DFT results

At the r²SCAN level, PtPdCaSi2 in I-4m2, #119 shows a permittivity at 633 nm (ε1) of -8.5 and a permittivity at 633 nm (ε2) of 12.